Relaxed structures from a DFT study of the aqueous equilibrium [TiO(H2O)5]²⁺ + C10H16N2O8 ⇌ [Ti(C10H14N2O8)(H2O)2]²⁺ + 4 H2O; ligand, in any protonation state: ethylenediaminetetraacetate

They can include metastable forms and fragments. Learned potentials proposed many of the starting structures.

A dissolved species (10 C, 18 H, 2 N, 10 O and 1 Ti atoms, charge +2, singlet), relaxed in B3LYP-D4 in a continuum of water:
41
pbc="F F F"
Ti 0.605 0.151 0.889
O -0.846 -0.572 2.25
C -1.967 -0.973 1.901
O -2.917 -1.231 2.743
C -2.277 -1.152 0.45
N -0.997 -1.198 -0.28
C -0.429 -2.568 -0.243
C 1.081 -2.516 -0.217
O 1.547 -1.373 0.238
O 1.797 -3.447 -0.535
C -1.159 -0.73 -1.686
C 0.176 -0.316 -2.257
N 0.798 0.726 -1.396
C 0.128 2.036 -1.581
C -0.945 2.188 -0.557
O -0.936 1.466 0.454
O -1.834 3.104 -0.756
C 2.247 0.856 -1.639
C 2.897 1.411 -0.388
O 2.139 1.291 0.684
O 4.014 1.892 -0.362
H -2.896 -2.046 0.28
H -2.865 -0.276 0.139
H -0.788 -3.174 -1.087
H -0.73 -3.075 0.686
H -1.875 0.101 -1.698
H -1.597 -1.532 -2.298
H 0.044 0.07 -3.279
H 0.867 -1.164 -2.324
H 0.834 2.863 -1.409
H -0.274 2.156 -2.598
H 2.466 1.488 -2.512
H 2.677 -0.139 -1.818
O 0.5 1.611 2.594
O 1.78 -0.599 2.581
H 0.959 2.441 2.382
H 1.768 -1.563 2.695
H 1.522 -0.208 3.433
H -2.467 3.169 -0.011
H -2.649 -1.034 3.665
H -0.399 1.862 2.867

A dissolved species (10 C, 16 H, 2 N, 9 O and 1 Ti atoms, charge +2, singlet), relaxed in B3LYP-D4 in a continuum of water:
38
pbc="F F F"
Ti 1.04 -0.384 0.509
O 1.13 -2.238 1.003
C 0.119 -3.035 1.297
O 0.261 -4.126 1.812
C -1.222 -2.419 0.965
N -1.01 -1.328 -0.012
C -0.887 -1.884 -1.386
C 0.202 -1.186 -2.133
O 1.033 -0.491 -1.513
O 0.256 -1.369 -3.406
C -2.112 -0.321 0.063
C -1.668 0.959 -0.593
N -0.42 1.438 0.065
C -0.71 2.061 1.39
C -0.223 1.226 2.553
O 0.48 0.158 2.182
O -0.428 1.501 3.713
C 0.297 2.39 -0.809
C 1.738 2.365 -0.418
O 2.185 1.38 0.192
O 2.469 3.374 -0.764
H -1.622 -1.995 1.897
H -1.931 -3.173 0.593
H -1.837 -1.827 -1.937
H -0.597 -2.946 -1.351
H -2.349 -0.162 1.122
H -3.013 -0.719 -0.425
H -1.464 0.816 -1.662
H -2.454 1.725 -0.517
H -1.787 2.243 1.51
H -0.213 3.038 1.471
H 0.249 2.051 -1.856
H -0.121 3.406 -0.764
O 3.053 -0.836 0.617
H 1.028 -0.919 -3.812
H 3.41 3.243 -0.52
H 3.759 -0.258 0.283
H 3.361 -1.758 0.641

A dissolved species (10 C, 18 H, 2 N, 10 O and 1 Ti atoms, charge +2, singlet), relaxed in B3LYP-D4 in a continuum of water:
41
pbc="F F F"
Ti -0.239 1.938 -0.626
O -1.903 2.65 0.012
C -2.774 1.975 0.733
O -3.924 2.34 0.903
C -2.229 0.675 1.304
N -0.751 0.743 1.386
C -0.356 1.613 2.526
C 0.673 2.621 2.116
O 0.839 2.923 0.93
O 1.325 3.185 3.089
C -0.122 -0.598 1.62
C -0.404 -1.733 0.652
N 0.249 -1.684 -0.714
C 1.734 -1.563 -0.668
C 2.246 -0.149 -0.575
O 1.557 0.868 -0.553
O 3.547 -0.108 -0.537
C -0.166 -2.892 -1.488
C 0.065 -2.712 -2.974
O 0.414 -1.67 -3.489
O -0.19 -3.833 -3.631
H -2.526 -0.114 0.599
H -2.688 0.453 2.279
H -1.214 2.201 2.888
H 0.002 1.031 3.386
H 0.955 -0.437 1.754
H -0.494 -0.973 2.587
H -0.039 -2.653 1.128
H -1.477 -1.855 0.465
H 2.168 -1.984 -1.584
H 2.122 -2.15 0.177
H 0.371 -3.772 -1.107
H -1.242 -3.049 -1.329
O 0.239 3.218 -1.741
O -0.938 0.592 -1.645
H 0.603 4.119 -1.713
H -0.164 -0.851 -1.216
H 1.93 3.881 2.761
H -0.076 -3.697 -4.592
H 3.876 0.814 -0.496
H -1.002 0.637 -2.614

A dissolved species (10 C, 16 H, 2 N, 9 O and 1 Ti atoms, charge +2, singlet), relaxed in B3LYP-D4 in a continuum of water:
38
pbc="F F F"
Ti 0.281 0.57 1.262
O -1.38 1.908 1.142
C -2.044 2.008 0.104
O -3.121 2.735 0.028
C -1.683 1.259 -1.15
N -0.283 0.802 -1.119
C 0.631 1.806 -1.688
C 1.148 2.734 -0.622
O 1.079 2.463 0.579
O 1.704 3.828 -1.066
C -0.118 -0.545 -1.727
C -0.527 -1.643 -0.765
N 0.278 -1.66 0.506
C 1.652 -2.148 0.268
C 2.558 -0.976 0.077
O 2.18 0.158 0.387
O 3.743 -1.228 -0.393
C -0.416 -2.505 1.5
C -1.496 -1.679 2.123
O -1.448 -0.448 2.044
O -2.431 -2.322 2.756
H -2.366 0.396 -1.178
H -1.909 1.874 -2.035
H 0.176 2.39 -2.503
H 1.522 1.311 -2.104
H -0.723 -0.641 -2.643
H 0.929 -0.659 -2.034
H -0.427 -2.622 -1.259
H -1.582 -1.527 -0.486
H 1.714 -2.837 -0.588
H 2.028 -2.685 1.152
H -0.818 -3.432 1.062
H 0.274 -2.782 2.312
O 0.912 0.716 2.755
H -3.338 3.146 0.89
H 2.071 4.362 -0.332
H 4.29 -0.417 -0.445
H -3.061 -1.709 3.189

A dissolved species with 12 outer waters (10 C, 40 H, 2 N, 21 O and 1 Ti atoms, charge +2, singlet), relaxed in B3LYP-D4 in a continuum of water:
74
pbc="F F F"
Ti -0.653 -0.057 0.724
O -0.434 -1.575 1.915
C -1.336 -2.452 2.263
O -1.16 -3.288 3.14
C -2.638 -2.314 1.512
N -2.41 -1.518 0.285
C -1.949 -2.394 -0.829
C -0.87 -1.713 -1.614
O -0.365 -0.664 -1.136
O -0.449 -2.216 -2.701
C -3.649 -0.769 -0.086
C -3.311 0.347 -1.037
N -2.296 1.242 -0.416
C -2.902 2.139 0.607
C -2.452 1.814 2.012
O -1.552 0.856 2.092
O -2.876 2.398 2.994
C -1.593 2.021 -1.454
C -0.216 2.338 -0.965
O 0.214 1.74 0.046
O 0.481 3.17 -1.64
H -3.326 -1.767 2.173
H -3.083 -3.295 1.293
H -2.781 -2.689 -1.487
H -1.502 -3.318 -0.432
H -4.087 -0.375 0.839
H -4.379 -1.457 -0.537
H -2.901 -0.039 -1.978
H -4.216 0.918 -1.294
H -4 2.093 0.57
H -2.619 3.184 0.415
H -1.469 1.414 -2.36
H -2.136 2.935 -1.74
O 1.364 -0.219 0.939
H 0.395 -1.658 -3.056
H 1.51 3.176 -1.365
H 1.908 0.027 0.115
H 1.762 -1.07 1.311
O 2.58 -2.363 1.795
H 2.203 -2.819 2.599
H 3.501 -2.151 2.014
O 0.246 1.432 -4.531
H 0.741 0.666 -4.168
H 0.339 2.126 -3.86
O 2.061 1.755 2.878
H 1.82 1.051 2.241
H 2.605 1.313 3.547
O 1.498 -0.825 -3.409
H 1.939 -0.422 -2.607
H 2.194 -1.275 -3.914
O 2.908 3.05 -1.086
H 3.466 3.599 -1.659
H 3.119 3.304 -0.134
O -2.307 0.345 -4.762
H -2.897 0.806 -4.148
H -1.431 0.78 -4.64
O 3.415 3.621 1.431
H 3.066 4.487 1.693
H 2.929 2.962 1.992
O 1.479 -3.599 3.912
H 0.519 -3.47 3.728
H 1.643 -3.126 4.743
O 2.695 0.274 -1.236
H 3.542 -0.243 -1.231
H 2.92 1.23 -1.276
O 4.679 -1.546 -1.366
H 4.012 -2.254 -1.185
H 5.324 -1.613 -0.646
O -1.686 1.419 5.4
H -2.11 1.789 4.598
H -1.994 1.985 6.124
O 2.612 -3.295 -0.816
H 2.501 -3.045 0.13
H 1.845 -2.913 -1.269

A dissolved species with 12 outer waters (10 C, 42 H, 2 N, 22 O and 1 Ti atoms, charge +2, singlet), relaxed in B3LYP-D4 in a continuum of water:
77
pbc="F F F"
Ti 0.165 -0.466 -1.047
O -1.135 -0.852 0.539
C -2.267 -1.367 0.427
O -3.157 -1.267 1.341
C -2.602 -2.091 -0.84
N -1.362 -2.256 -1.621
C -0.653 -3.49 -1.216
C 0.844 -3.318 -1.342
O 1.233 -2.073 -1.309
O 1.617 -4.262 -1.422
C -1.644 -2.237 -3.081
C -0.401 -1.893 -3.868
N 0.174 -0.597 -3.416
C -0.625 0.555 -3.903
C -1.653 0.927 -2.88
O -1.547 0.439 -1.733
O -2.572 1.756 -3.187
C 1.58 -0.461 -3.845
C 2.302 0.442 -2.87
O 1.725 0.54 -1.715
O 3.355 1.017 -3.143
H -3.1 -3.049 -0.628
H -3.317 -1.461 -1.388
H -0.998 -4.36 -1.795
H -0.847 -3.694 -0.153
H -2.444 -1.512 -3.27
H -2.023 -3.22 -3.403
H -0.645 -1.839 -4.941
H 0.368 -2.664 -3.754
H 0.017 1.439 -4.03
H -1.095 0.349 -4.877
H 1.665 -0.087 -4.876
H 2.071 -1.443 -3.797
O 0.028 1.427 -0.15
O 1.397 -0.618 0.709
H 0.786 1.878 0.318
H 1.485 -1.56 1.041
H 1.02 -0.128 1.486
H -3.135 2.067 -2.318
H -2.838 -0.581 2.101
H -0.827 1.717 0.269
O 3.463 1.554 2.994
H 2.99 0.962 3.6
H 3.79 0.964 2.27
O -2.379 0.447 2.966
H -1.397 0.387 3.093
H -2.808 0.504 3.859
O 0.344 0.393 3.023
H 0.698 1.256 3.288
H 0.792 -0.269 3.602
O 4.025 2.474 -0.849
H 4.783 3.06 -0.997
H 3.838 2.045 -1.718
O -3.802 2.563 -1.186
H -3.233 2.505 -0.37
H -4.597 2.04 -0.995
O -3.669 0.622 5.336
H -3.486 -0.102 5.956
H -3.472 1.429 5.837
O 1.662 -1.644 4.323
H 1.255 -2.052 5.104
H 2.561 -1.407 4.603
O -2.173 2.409 0.98
H -2.368 1.819 1.742
H -1.646 3.166 1.337
O 4.121 0.138 0.732
H 3.195 -0.158 0.603
H 4.195 0.937 0.166
O 1.955 2.824 1.019
H 2.657 2.847 0.33
H 2.39 2.403 1.798
O -0.335 4.259 1.826
H 0.507 3.871 1.498
H -0.367 5.152 1.449
O 1.555 -2.982 1.873
H 1.646 -2.641 2.792
H 2.367 -3.482 1.701

A dissolved species with 12 outer waters (10 C, 42 H, 2 N, 22 O and 1 Ti atoms, charge +2, singlet), relaxed in B3LYP-D4 in a continuum of water:
77
pbc="F F F"
Ti -0.113 -0.125 -0.63
O -1.487 -0.745 0.819
C -2.545 -1.362 0.589
O -3.485 -1.458 1.458
C -2.742 -1.977 -0.76
N -1.444 -1.976 -1.46
C -0.659 -3.179 -1.102
C 0.821 -2.874 -1.121
O 1.106 -1.615 -0.971
O 1.676 -3.75 -1.217
C -1.633 -1.871 -2.932
C -0.372 -1.376 -3.601
N 0.058 -0.079 -3.015
C -0.807 1.033 -3.475
C -1.928 1.228 -2.504
O -1.808 0.73 -1.361
O -2.944 1.919 -2.842
C 1.472 0.208 -3.313
C 2.035 1.088 -2.219
O 1.336 1.08 -1.12
O 3.074 1.727 -2.351
H -3.182 -2.983 -0.68
H -3.463 -1.341 -1.295
H -0.895 -4.026 -1.761
H -0.89 -3.479 -0.07
H -2.475 -1.197 -3.126
H -1.912 -2.852 -3.346
H -0.549 -1.259 -4.682
H 0.448 -2.094 -3.489
H -0.244 1.979 -3.48
H -1.188 0.868 -4.494
H 1.604 0.673 -4.301
H 2.046 -0.729 -3.297
O -0.449 1.607 0.586
O 1.013 -0.379 1.175
H 0.106 2.426 0.469
H 1.144 -1.343 1.46
H 0.559 0.045 1.947
H -3.636 2.038 -2.017
H -3.267 -0.86 2.282
H -1.376 1.873 0.804
O 1.052 3.797 0.319
H 2.016 3.54 0.3
H 0.962 4.474 1.007
O -2.874 0.189 3.291
H -3.326 0.173 4.149
H -1.894 0.193 3.474
O -0.178 0.342 3.549
H 0.068 1.207 3.91
H 0.368 -0.317 4.049
O 1.556 -1.491 4.573
H 1.528 -1.88 5.46
H 2.419 -0.999 4.512
O 3.614 2.965 0.126
H 3.658 2.151 0.679
H 3.52 2.607 -0.784
O 3.701 -3.266 0.676
H 4.213 -4.075 0.83
H 3.142 -3.464 -0.107
O -4.506 2.225 -0.941
H -5.177 1.524 -0.918
H -4.002 2.15 -0.086
O 3.604 0.511 1.481
H 2.688 0.2 1.285
H 4.182 -0.079 0.973
O 1.39 -2.774 2.118
H 1.522 -2.49 3.051
H 2.279 -3.016 1.768
O -0.152 4.324 -2.145
H -1.068 4.035 -2.028
H 0.275 4.15 -1.276
O 3.858 -0.13 4.154
H 3.932 0.7 4.648
H 3.801 0.138 3.204
O -2.999 2.193 1.329
H -3.084 3.063 1.749
H -3.093 1.541 2.061
